Computed values

Compound & Symmetry & Functional & Remark & Result \\
\hline
monoclinic As2Ga2InP & Cm & LDA & - & hole effective mass (harmonic mean over directions) 0.074 mₑ \\
Rb2TlInTe2 & Pm & r2SCAN & - & hole effective mass (harmonic mean over directions) 0.835 mₑ; highest Gamma-point phonon wavenumber of the calculated cell 126.8 1/cm \\
orthorhombic AlCl4In3O4 & Fmm2 & LDA & - & hole effective mass (harmonic mean over directions) 1.473 mₑ; energy relative to the composition-weighted average of InOCl and AlOCl in their Pmmn forms 28.23 meV atom⁻¹ \\
orthorhombic Cl4GaO4Tl3 & Fmm2 & HSE06+D3(BJ) & - & hole effective mass (harmonic mean over directions) 1.746 mₑ; Hill shear modulus 19.92 GPa; Young's modulus (Voigt–Reuss–Hill average) 50.56 GPa; highest Gamma-point phonon wavenumber of the calculated cell 659.0 1/cm; energy relative to the composition-weighted average of TlOCl and GaOCl in their Pmmn forms 21.72 meV atom⁻¹; ν_H 0.269 \\
monoclinic calcium bismuth aluminum oxide CaBiAlO4 & C2/m & r2SCAN & doubtful & hole effective mass (harmonic mean over directions) 3.914 mₑ \\
In2Ga2AlN5 & I-4m2 & r2SCAN & - & hole effective mass (harmonic mean over directions) 0.327 mₑ \\
rhombohedral rubidium potassium niobium oxide RbKNb2O6 & R3m & PBEsol & doubtful & hole effective mass (harmonic mean over directions) 1.632 mₑ \\
cubic ordered Mg0.75Hg0.25Se & P-43m & LDA & - & hole effective mass (harmonic mean over directions) 0.348 mₑ; Hill shear modulus 15.26 GPa; Young's modulus (Voigt–Reuss–Hill average) 41.71 GPa; elastic tensor component C11 63.54 GPa; elastic tensor component C12 46.44 GPa \\
BeHgS2 & P-4m2 & rMGGAC & - & hole effective mass (harmonic mean over directions) 0.436 mₑ \\
Hg3Ga3Te2SeI3 & P31m & GLLB-SC & - & hole effective mass (harmonic mean over directions) 0.354 mₑ \\
orthorhombic gallium niobium oxide GaNbO4 & Pnc2 & PBEsol & - & hole effective mass (harmonic mean over directions) 2.079 mₑ; Hill shear modulus 68.93 GPa; Young's modulus (Voigt–Reuss–Hill average) 184.4 GPa; ν_H 0.338; longitudinal sound velocity v_l (polycrystalline) 6.897 km/s \\
monoclinic calcium titanium sulfide CaTi2S5 & C2 & r2SCAN+rVV10 & doubtful: the gap is so narrow that the bands may be inverted & hole effective mass (harmonic mean over directions) 1.824 mₑ \\
trigonal strontium magnesium phosphide SrMg5P4 & P-3m1 & SG4 & - & hole effective mass (harmonic mean over directions) 0.297 mₑ; Hill shear modulus 35.56 GPa; Young's modulus (Voigt–Reuss–Hill average) 89.50 GPa; elastic tensor component C11 112.4 GPa; elastic tensor component C12 49.92 GPa \\
Te4O4SeS3 & Cm & r2SCAN+D3(BJ) & - & hole effective mass (harmonic mean over directions) 0.760 mₑ; highest Gamma-point phonon wavenumber of the calculated cell 626.6 1/cm; energy relative to the composition-weighted average of TeOSe and TeOS in their P21/m forms 1.431 meV atom⁻¹ \\
MgZnCd2STe3 & Pm & r2SCAN & - & hole effective mass (harmonic mean over directions) 0.296 mₑ; highest Gamma-point phonon wavenumber of the calculated cell 314.2 1/cm; energy relative to the composition-weighted average of MgZn3STe3 and MgCd3STe3 in their Pm forms 4.561 meV atom⁻¹ \\
LiLuS2 & P-3m1 & WC & - & hole effective mass (harmonic mean over directions) 0.465 mₑ \\
Sr2LaSbO6 & C2/m & PBEsol & - & hole effective mass (harmonic mean over directions) 1.729 mₑ; Hill shear modulus 41.39 GPa; Young's modulus (Voigt–Reuss–Hill average) 112.2 GPa; ν_H 0.355; longitudinal sound velocity v_l (polycrystalline) 5.604 km/s \\
Cs3Rb3Cl2Br4 & C2 & r2SCAN & doubtful & hole effective mass (harmonic mean over directions) 2.003 mₑ \\
monoclinic thallium lead sulfide Tl2Pb2S3 & C2/m & BEEF-vdW & - & hole effective mass (harmonic mean over directions) 0.280 mₑ \\
monoclinic Br2HfI4Li2 & C2/m & AM05 & doubtful & hole effective mass (harmonic mean over directions) 1.450 mₑ \\
Sr3P2 & C2/m & r2SCAN+D4 & doubtful & hole effective mass (harmonic mean over directions) 0.913 mₑ \\
BaIn2P2 & R-3m & r2SCAN & - & hole effective mass (harmonic mean over directions) 0.115 mₑ \\
SiBiSe3 & P-31m & rVV10 & - & hole effective mass (harmonic mean over directions) 0.309 mₑ; Hill shear modulus 12.72 GPa; Young's modulus (Voigt–Reuss–Hill average) 33.19 GPa; elastic tensor component C11 70.37 GPa; elastic tensor component C12 27.94 GPa \\
triclinic ordered KI1.5Cl0.5 & P-1 & PBEsol+D3 & doubtful & hole effective mass (harmonic mean over directions) 0.721 mₑ \\